Simulation summary

Formula; System; Functional; Remark; Maximum guest harmonic frequency in the frozen-host approximation [1/cm]; 2nd highest harmonic frequency from the guest-only partial Hessian [1/cm]; 3rd highest harmonic frequency from the guest-only partial Hessian [1/cm]; Harmonic vibrational frequency of the guest's 4th highest mode with the glass atoms frozen [1/cm]; Harmonic vibrational frequency of the guest's 5th highest mode with the glass atoms frozen [1/cm]; Harmonic vibrational frequency of the guest's 6th highest mode with the glass atoms frozen [1/cm]
amorphous SiO2 of low density; one NH3 molecule, at one cell's bottleneck, in a ring of 9 Si and 9 O atoms, centred 2.8 Å from the nearest atom of the undisturbed glass, closest contact H to O 2.33 Å, at the transition state; r2SCAN+rVV10; "the glass is a bond-switching model; one of the path's saddles is unconfirmed, so the barrier may be too low; a lower path may be missing; the top is approximate, as no saddle converged"; 3600; 3570; 3460; 1650; 1630; 1070